crystal, system, functional, remark, result
O-bound tris(dimethylamido)molybdenum fragment from the reaction of Mo(NMe2)4 with surface O-H (byproduct HNMe2) on amorphous Al₂O₃ having 7.2 OH per nm², "reaction Mo(NMe2)3* + H2 → MoH(NMe2)2* + HNMe2, 1.11 nm² cell", ωB97M-V//r²SCAN+rVV10, not checked against measurements; a spin crossing wasn't calculated; a structure isn't fully relaxed; one patch of a glass that a learned potential made; the path was followed in a higher electronic state; the precursor's own reaction is doubtful; the slab has a lower form, "transition-state level, with the zero of energy at the separated reactants 0.88 eV; largest step barrier relative to a minimum on the path 0.54 eV"
non-crystalline Si₃N₄ with 4.3 surface NH₂ and 4.3 surface NH per square nanometer, "reaction Ru(tmm)(CO)3 → Ru(tmm)(CO)2* + CO (Ru(tmm)(CO)3 = tricarbonyl(trimethylenemethane)ruthenium) at a full inhibitor layer of methanesulfonic acid (bound by MeSO3H + NH2* → CH3SO3* + NH3; 3.4 per nm²), less one molecule per cell,, 1.16 nm² cell", optB88-vdW//r²SCAN+rVV10, not checked against measurements; an unconfirmed saddle; its edge-sharing tetrahedra may be unusually reactive; one patch of a glass that a learned potential made; the slab has a lower form, "transition-state level, with the zero of energy at the separated reactants 1.03 eV; barrier height measured from the adsorbed state 1.87 eV; change in transition-state energy on inhibition, inhibited minus uninhibited, most favourable site on each surface 0.32 eV"
pristine W(110), "reaction MoF6 → MoF5* + F* at a full inhibitor layer of butanethiol (bound by BuSH → C4H9* + S* + ½ H2; 2.7 per nm²), 1.48 nm² cell", optB88-vdW//r²SCAN+rVV10, "not checked against measurements; a higher saddle may lie on the way; an unconfirmed saddle; its electronic state is in doubt; the inhibitors move aside, over an unknown barrier", "transition-state level, with the zero of energy at the separated reactants -1.90 eV; barrier height measured from the adsorbed state 0.17 eV; change in transition-state energy on inhibition, inhibited minus uninhibited, most favourable site on each surface 0.81 eV"
bare amorphous HfO2, "reaction HfCl4 → HfCl3* + Cl*, 1.19 nm² cell", rev-vdW-DF2//r²SCAN+rVV10, r2SCAN+rVV10 missed its lab check on barriers; an unconfirmed saddle; one patch of a glass that a learned potential made; other bonds change too, "transition-state level, with the zero of energy at the separated reactants -3.15 eV"
methylated silica glass (SiCOH) with three Si atoms for every two methyl groups (simulation cell Si₂₇C₁₈O₄₅H₅₄), "reaction Si-O + H2S → Si-SH + H-O of one molecule with one Si-O bond, at one 1.63 Å bond picked for a low transition state, with the attacked Si bonded to 4 O, and the leaving O to 2 Si at an angle of 126° to the bond", r²SCAN+rVV10, "barely checked against measurements; the glass is a bond-switching model; probably about 0.2 eV too low, to judge by coupled cluster on molecules", transition state energy ETS (referenced to the free gas and pristine glass) 1.39 eV; reaction barrier measured from the molecule's most stable state beside the bond 1.77 eV
hydroxylated m-ZrO₂(-111) with 4.5 bridging OH/nm², "reaction O-H* + Ru(EtCp)2 → O-Ru(EtCp)* + EtCpH (Ru(EtCp)2 = bis(ethylcyclopentadienyl)ruthenium) at a full inhibitor layer of acetic acid (bound by AcOH + OH* → C2H3O2* + H2O; 4.5 per nm²), less one molecule per cell,, 1.33 nm² cell", ωB97M-V//r²SCAN+rVV10, not checked against measurements, "transition-state level, with the zero of energy at the separated reactants 2.13 eV; barrier height measured from the adsorbed state 3.46 eV; change in transition-state energy on inhibition, inhibited minus uninhibited, most favourable site on each surface 1.12 eV; reaction energy to the adsorbed products, relative to the separated reactants 1.09 eV; reaction energy from the separated reactants to the separated products 1.49 eV"
native copper oxide modeled as Cu₂O(100) with 5.6 bridging OH nm⁻², "reaction MoO2Br2 → MoO2Br* + Br* (with one of the surface's OH pulled off it and onto the Mo), 1.43 nm² cell", optB88-vdW//r²SCAN+rVV10, r2SCAN+rVV10 missed its lab check on barriers, "transition-state level, with the zero of energy at the separated reactants -0.75 eV"
non-crystalline TiO₂ with 4.1 surface OH groups per square nanometer, "reaction O-H* + Hf(NMe2)4 → O-Hf(NMe2)3* + HNMe2 (Hf(NMe2)4 = tetrakis(dimethylamido)hafnium) at a full inhibitor layer of butanethiol (bound by BuSH + OH* → C4H9S* + H2O; 2.7 per nm²), less one molecule per cell,, 1.46 nm² cell", optB88-vdW//r²SCAN+rVV10, "not checked against measurements; from a constrained structure, not a true saddle; one patch of a glass that a learned potential made; the true top may be higher", "transition-state level, with the zero of energy at the separated reactants -1.71 eV; barrier height measured from the adsorbed state 0.31 eV; change in transition-state energy on inhibition, inhibited minus uninhibited, most favourable site on each surface 0.46 eV"
pristine Cu(111), "reaction Hf(NMe2)4 → C8H23HfN4* + H* (by C-H scission; Hf(NMe2)4 = tetrakis(dimethylamido)hafnium) at a full inhibitor layer of HCOOH (bound by HCOOH → CHO2* + ½ H2; 6.7 per nm²), 1.48 nm² cell", optB88-vdW//r²SCAN+rVV10, "not checked against measurements; an unconfirmed saddle; the inhibitors move aside, over an unknown barrier", "transition-state level, with the zero of energy at the separated reactants -0.59 eV; barrier height measured from the adsorbed state 0.56 eV"
amorphous GeO₂ network, "reaction Ge-O + HF → Ge-F + H-O of one molecule with one Ge-O bond, at one 1.76 Å bond picked as typical, with the attacked Ge bonded to O at 1.74, O at 1.76, O at 1.76 and O at 1.77 Å, and the leaving O to 2 Ge at an angle of 126° to the bond", PBE0-D3(BJ) on r²SCAN+rVV10 geometries, "barely checked against measurements; a learned potential made the glass; probably about 0.2 eV too low, to judge by coupled cluster on molecules; the attacked bond doesn't fully break", transition state energy ETS (referenced to the free gas and pristine glass) 0.62 eV; reaction barrier measured from the molecule's most stable state beside the bond 0.94 eV
non-crystalline InGaZnO₄ with 6.9 surface OH groups per square nanometer, "reaction O-H* + HfCl4 → O-HfCl3* + HCl at a full inhibitor layer of (dimethylamino)trimethylsilane (bound by SiMe3(NMe2) + H* → SiC3H9* + C2H7N; 3.4 per nm²), 1.16 nm² cell", r²SCAN+rVV10, "not checked against measurements; from a constrained structure, not a true saddle; one patch of a glass that a learned potential made; the slab has a lower form; the true top may be higher", "transition-state level, with the zero of energy at the separated reactants 1.23 eV; barrier height measured from the adsorbed state 1.61 eV; change in transition-state energy on inhibition, inhibited minus uninhibited, most favourable site on each surface 3.05 eV"
"OH-terminated α-cristobalite SiO₂(101), 4.9 single SiOH/nm²", "reaction O-Zr(C5H5)(NMe2)2* + O3 → O-Zr(NMe2)2(C5H5O3)* (oxidant's insertion; following O-H* + ZrCp(NMe2)3 → O-Zr(C5H5)(NMe2)2* + HNMe2; the grafted Zr is bonded to one O of the surface), 1.63 nm² cell", RPBE//r²SCAN+rVV10, not checked against measurements; one determinant describes ozone poorly, ΔE‡ measured from the infinitely separated reactants 0.40 eV; reverse activation energy 0.39 eV
bare Mo(110), "reaction Hf(NMe2)4 → C8H23HfN4* + H* (by C-H scission; Hf(NMe2)4 = tetrakis(dimethylamido)hafnium) at a full inhibitor layer of pyridine (bound by pyridine → C5H4N* + ½ H2; 4.6 per nm²), 1.54 nm² cell", optB88-vdW//r²SCAN+rVV10, not checked against measurements, "transition-state level, with the zero of energy at the separated reactants 1.38 eV; barrier height measured from the adsorbed state 2.26 eV; change in transition-state energy on inhibition, inhibited minus uninhibited, most favourable site on each surface 4.16 eV"
amorphous Si₃₆F₈O₆₈ representing fluorosilicate glass (SiOF) with 7 at.% F, "reaction Si-F + HBr → Si-Br + HF of one molecule with one Si-F bond, lowest found in a search over such bonds", rev-vdW-DF2 on r²SCAN+rVV10 geometries, "barely checked against measurements; the glass is a bond-switching model; probably about 0.2 eV too low, to judge by coupled cluster on molecules", transition state energy ETS (referenced to the free gas and pristine glass) 1.30 eV
"NH₂/NH₃-terminated AlN(0001), with NH₂ on 3/4 and NH₃ on 1/4 of the topmost Al atoms", "reaction N-H* + MoOCl4 → N-MoOCl3* + HCl, 1.00 nm² cell", r²SCAN+rVV10, this method missed its lab check on barriers; other bonds change too; the polar slab has an unscreened field, "transition-state level, with the zero of energy at the separated reactants -0.09 eV"
hydrogenated amorphous SiCN with 21 atomic percent hydrogen (simulated as Si₄₆N₃₂C₂₆H₂₈), "reaction Si-H + HF → Si-F + H2 of one molecule with one Si-H bond, at one 1.49 Å bond picked for a low transition state, with the attacked Si bonded to 1 H, 1 N and 2 C, and the leaving H to 1 Si", r²SCAN+rVV10, "barely checked against measurements; the glass is a bond-switching model; other bonds change too; this glass's gap and easiest reactions may be those of defects; probably about 0.2 eV too low, to judge by coupled cluster on molecules; the highest of 2 saddles; a higher saddle may lie on the way", transition state energy ETS (referenced to the free gas and pristine glass) 0.26 eV; reaction barrier measured from the molecule's most stable state beside the bond 0.71 eV